Computed values

We ran DFT-HSE06 on the cesium copper iron fluoride Cs2Cu3FeF12 [C2/m] and found that its sizes of the largest moments within atomic spheres (Fe) is 4.07 μB, its sizes of the largest moments within atomic spheres (Cu) is 1.07 μB and its sizes of the largest moments within atomic spheres (F) is 0.13 μB. We ran r2SCAN shifted to the HSE06 gap on the strontium europium vanadium oxide SrEu2V2O8 [R-3m] and found that its refractive index at 589 nm (across c) is 2.67 and its refractive index at 589 nm (along c) is 3.55. We ran DFT-r2SCAN on SrMg3Ag9 [C2/m] and found that its permittivity at 633 nm (ε1) is -20 and its permittivity at 633 nm (ε2) is 7.8. When BaMgIrZn2 [P4/mmm] is calculated with DFT-r2SCAN, the mean Bader charge (Ba) is 1.23 e, the mean Bader charge (Mg) is 1.30 e, the mean Bader charge (Ir) is -2.42 e and the mean Bader charge (Zn) is -0.05 e. When Na2UO2Se2 [C2/m] is calculated with r2SCAN shifted to the HSE06 gap + SOC, the refractive index at 589 nm (at 18° from a) is 2.19, the refractive index at 589 nm (along b) is 3.06 and the refractive index at 589 nm (at 15° from c) is 3.15. When Cs2Hg2UTe4 [P2/m] is calculated with DFT-HSE06, the calculated least direct gap is 1.59 eV. When Sc6PtP2S3 [C2/m] is calculated with DFT-r2SCAN, the absorption of a small sphere in water (400 to 700 nm) is 18 μm²/μm³ and the absorption of a small sphere in water (700 to 1350 nm) is 12 μm²/μm³. When Sr5Ca3Mn3Ti5O24 [P1] is calculated with r2SCAN+U, the electron effective mass is 0.56 m_e. When SrPdGa4 [Cmcm] is calculated with DFT-r2SCAN, the resistivity times mean free path along worst axis is 23.3 ×10⁻¹⁶ Ω m². We ran DFT-r2SCAN on the magnesium bismuth nitride Mg2BiN [R-3m] and found that its colour CIELAB (L*) is 65, its colour CIELAB (a*) is 26, its colour CIELAB (b*) is -9 and its colour CIELAB (C*) is 28. When Mn4AlGeC2 [P-6m2] is calculated with DFT-r2SCAN, the largest spin moment within a sphere is 2.26 μB, the mean spin splitting in the top 1 eV of filled states is 0.023 eV, the mean spin splitting in the bottom 1 eV of empty states is 0.017 eV, the largest spin polarisation of a current is 0.0 % and the best other order less best altermagnet is 7.1 meV per magnetic atom. When FrMnCmSe3 [Cmcm] is calculated with r2SCAN+rVV10, the electrons per atom (filled shells, Mn 3d) is 5.4, the band centre from the valence band top (filled shells, Mn 3d) is -2.53 eV, the electrons per atom (filled shells, Cm 6d) is 2.0, the electrons per atom (filled shells, Cm 5f) is 7.2, the band centre from the valence band top (filled shells, Cm 5f) is -2.56 eV and the electrons per atom (filled shells, Se 4p) is 4.8.